Computed values

DFT (PBEsol) predicts that a (010)-oriented uranium monosilicide surface (Pnma) (5.2 Å thick layer) has a work function Φ of 3.8 eV.
optB88-vdW predicts that the (100) surface of Ta4NbGe3 (I4/mcm) (10.1 Å film) has a work function Φ of 4.8 eV.
r2SCAN+D3(BJ)-ATM predicts that a (110)-oriented Nb5Mo3 surface (P4/mmm) (11.3 Å thick layer) has a work function Φ of 4.5 eV.
rev-vdW-DF2 predicts that a two-dimensional structure of Zr3NbSe8 (R-3m) (number of layers: 2) has a work function Φ of 5.4 eV.
r2SCAN meta-GGA gives a (11-20)-oriented ScPdGa surface (P-6m2) (13.1 Å thick layer) a work function Φ of 4.3 eV.
vdW-DF3-opt1 gives a (10-10)-oriented Zr2V3Pt surface (P6_3/mmc) (13.2 Å thick layer) a work function Φ of 3.9 eV.
r2SCAN meta-GGA predicts that a (100)-oriented ScRhPtSn surface (I-4m2) (6.3 Å thick layer) has a work function Φ of 4.0 eV.
r2SCAN+SOC gives a (010)-oriented Y6BiSe5 surface (C2/m) (6.1 Å thick layer) a work function Φ of 2.7 eV.